First-principles data

| compound | space group | system | functional | remark | result | measured |
|---|---|---|---|---|---|---|
| C26H8F4N4S2 | P21/c, monoclinic | at 0.5 GPa | HSE06+D3 | - | largest N–ligand distance in the first coordination shell 1.156 Å; change in cell volume -4.163 % | - |
| BaCaScNbO6 | R3 | - | SOGGA | doubtful: it includes the strain energy of another functional's geometry | heat of formation -3.16 eV/atom | - |
| MnPt2Co3 | C2/m, monoclinic | - | DFT-PBEsol | - | lowest Γ-point phonon frequency excluding acoustic modes (imaginary reported as negative) 90.33 1/cm | - |
| C8H20Cu2I2N4S4 | P-1, triclinic | (010) plane strained biaxially by +1.5%, remaining dimensions unchanged | HSE06+D3 | - | mean nearest-neighbour (NN) spacing 1.287 Å; minimum first-shell distance around N 1.008 Å; largest N–ligand distance in the first coordination shell 1.017 Å | - |
| Zr3Si5C8 | P3m1, trigonal | - | DFT (r2SCAN) | - | CBM effective mass 0.87 m_e | - |
| WRh2Al | P4/mmm, tetragonal | under biaxial strain of -1% in the (100) plane | PET-OMat-S (machine-learned potential) | - | strain energy 4.299 meV per atom; average of the two in-plane principal stresses (tension taken as positive) -4.968 GPa | - |
| BaPbSn2O6 | Amm2, orthorhombic | - | DFT (r2SCAN) | doubtful | orientationally averaged effective hole mass (harmonic average) 1.292 m_e | - |
| ZrTiPd2 | P4/mmm, tetragonal | under biaxial strain of -1% in the (001) plane | DFT (r2SCAN) | - | lattice strain Δd/d_0 of the (001) planes 1.077 % | - |
| Cd3Hg2ZnTe6 | Cm, monoclinic | - | DFT (r2SCAN) | - | CBM effective mass 0.05 m_e | - |
| Ba2ScBiO6 | Fm-3m, cubic | - | hybrid DFT (HSE06) | - | heat of formation -2.53 eV/atom | - |
| IrMn7 | Fm-3m, cubic | - | DFT-PBEsol | - | length of lattice vector a 7.042 Å; D_calc 10.97 g/cc; mean nearest-neighbour (NN) spacing 2.490 Å; minimum first-shell distance around Ir 2.490 Å; largest Ir–ligand distance in the first coordination shell 2.490 Å | - |
| Ca2Cu5Al2 | P4/mmm, tetragonal | - | PET-OMAD-S (machine-learned potential) | - | elastic modulus C11 90.18 GPa; elastic modulus C12 59.64 GPa; elastic modulus C13 59.51 GPa; elastic modulus C33 102.0 GPa; elastic modulus C44 -241.6 GPa | - |
| MgGeO2 | I4mm, tetragonal | - | vdW-DF3-opt2 | doubtful: the cell is unstable against strain in DFT | elastic modulus C11 94.00 GPa; elastic modulus C12 113.3 GPa; elastic modulus C13 35.92 GPa; elastic modulus C33 94.22 GPa; elastic modulus C44 16.82 GPa | - |
| IrRh2Co2Pt3 | Fmmm | on the lattice of IrRh2Co2Ni3 | DFT-PBEsol | - | mean nearest-neighbour (NN) spacing 2.540 Å; average Pt-site bond length (12 nearest neighbors) 2.556 Å | - |
| kyanite (Al2SiO5) | - | under biaxial strain of +1% in the (001) plane | PET-MAD-S 1.6 (machine-learned potential) | doubtful: a label or description may not fit the structure that was computed | strain energy 2.121 meV per atom; average of the two in-plane principal stresses (tension taken as positive) 3.612 GPa | - |
| HgZnSTe | R3m, rhombohedral | - | DFT-PBEsol | - | heat of formation -0.33 eV/atom | - |
| Sc2NbB6 | P6/mmm, hexagonal | - | rSCAN | - | V/N 9.6 Å³ per atom | - |
| Pd2CuGa | P4/mmm, tetragonal | under biaxial strain of +1.6% in the (001) plane | PBEsol+SOC | - | electronic DOS in a window of about ±0.2 eV centered on the Fermi energy 0.204 states/eV per atom; average band velocity magnitude at E_F 6.305 10⁵ m/s | - |
| AgGaSO | C2, monoclinic | - | r²SCAN+D4 | doubtful: a label or description may not fit the structure that was computed | median ħω of optical transitions 6.274 eV | - |
| FeCoPtNi | P2/m, monoclinic | under biaxial strain of -1% in the (100) plane | DFT-PBEsol | - | largest Co–ligand distance in the first coordination shell 2.607 Å; lattice strain Δd/d_0 of the (100) planes 0.657 % | - |
| Mo4SeTe7 | P3m1, trigonal | (0001) plane strained biaxially by -3.6%, remaining dimensions unchanged | GLLB-SC | - | orientationally averaged effective hole mass (harmonic average) 0.805 m_e | - |
| SrCo2Ga2 | Fddd | - | PET-OMat-S (machine-learned potential) | - | modulus of rigidity (Hill average) 26.58 GPa; Young's modulus (Voigt–Reuss–Hill average) 71.02 GPa; VRH Poisson's ratio 0.336; longitudinal sound velocity v_l (polycrystalline) 4.199 km s⁻¹; transverse sound velocity v_t of the polycrystalline aggregate 2.087 km s⁻¹; Debye temperature derived from elastic moduli 262.4 K | - |
| Nb2Cu | P63/mmc, hexagonal | - | DFT (r2SCAN) | - | V/N 16.0 Å³ per atom | - |
| VCo3 | P63/mmc | -3% biaxial strain in the (10-10) plane | HISS | - | electronic DOS in a window of about ±0.4 eV centered on the Fermi energy 0.275 states/eV per atom | - |
| IrCo6Ni5 | Cmmm, orthorhombic | [001] axis strained uniaxially by +4.5% | hybrid DFT (HSE06) | - | net spin moment 1.38 μB/atom | - |
| Al8As3Sb5 | R3m, rhombohedral | - | DFT (r2SCAN) | - | orientationally averaged effective hole mass (harmonic average) 0.286 m_e | - |
| ZnGaNO | Pca21, orthorhombic | - | AK13 | - | median ħω of optical transitions 9.040 eV | - |
| K2CeAg2S4 | C2/m, monoclinic | -4.5% [001] uniaxial strain, lateral dimensions fixed | DFT (r2SCAN) | - | calculated E_gap 0.56 eV | - |
| β-tungstia | Pbcn, orthorhombic | - | hybrid DFT (HSE06) | - | calculated E_gap 2.78 eV | WO3 (monoclinic): band gap = 2.6 eV (approximate value) |
| SnCdS2 | P-3m1, trigonal | - | PET-OMat-S (machine-learned potential) | without LO-TO splitting | highest phonon wavenumber at q = 0 (without LO–TO splitting) 219 1/cm | - |
| Ag5Ge | R32, rhombohedral | - | DFT (r2SCAN) | - | electronic DOS in a window of about ±0.2 eV centered on the Fermi energy 0.281 states/eV per atom; modulus of rigidity (Hill average) 18.38 GPa; Young's modulus (Voigt–Reuss–Hill average) 51.94 GPa; elastic modulus C11 123.3 GPa; elastic modulus C12 98.81 GPa; elastic modulus C13 75.75 GPa | - |
| ZnBi2 | P-3m1, trigonal | applied [1-100]–[0001] shear of +1.8% | hybrid DFT (HSE06) | - | average band velocity magnitude at E_F 8.260 10⁵ m/s | - |